First-principles data

Task: estimate the HSE06 on r²SCAN geometries result for an H atom (neighbours Ga at 1.53 Å (which has 3 O), In at 2.28 Å (4 O); nearest O at 2.52 and 2.67 Å) at an O vacancy holding one H (charge -1; as H on metal; the missing O was bonded to 1 In, 1 Ga and 1 Zn; nearest metals In at 1.9 Å, Ga at 2.1 Å, Zn at 2.1 Å, Ga at 2.8 Å and Ga at 3.2 Å) in InGaZnO₄ (amorphous) (remark: such values missed their lab check, which had only other elements; a learned potential made the glass; it may ionize in a larger cell; metals trap two of the electrons, and in HSE06 such forms are almost never as stable as charge +1).
Answer: ²H NMR quadrupolar coupling parameter C_Q 0.087 MHz and η_Q 0.01